Calculated properties

| Crystal | Case | Functional | Remark | Atoms-in-molecules (AIM) Bader charge of Zr [e] | Total Bader charge on the ligands [e] | Displacement of the Zr atom away from the surface [Å] | Shortest Zr–surface bond length [Å] | Number of remaining Zr–surface bonds |
|---|---|---|---|---|---|---|---|---|
| ZrF<sub>4</sub> (β polymorph), (100) surface | top Zr atom (originally bonded to 6 F) carrying 3 HCOO (the surface has 3 F fewer), 1.54 nm^2 surface supercell | r²SCAN+rVV10 | - | 2.89 | -1.96 | 0.06 | 2.08 | 5 |
| ZrF<sub>4</sub> (β polymorph), (100) surface | top Zr atom (originally bonded to 6 F) carrying 3 NH2 (the surface has 3 F fewer), 1.54 nm^2 surface supercell | r²SCAN+rVV10 | a state may be metastable | 2.69 | -1.64 | 0.02 | 2.09 | 3 |
| fluorinated monoclinic ZrO<sub>2</sub>(-111) surface at a F coverage of 18.0 nm⁻² | top Zr atom (originally bonded to already come out onto the surface, 6.4 Å from its site, and has 6 F) carrying 1 THF, reconstructed surface, 1.33 nm² cell | r²SCAN+rVV10 | includes a rearrangement of the surface; the surface has many rebuilt forms, and lower ones may exist; the surface is metastable, as it has a lower form | 2.83 | 0.15 | -0.39 | 2.08 | 3 |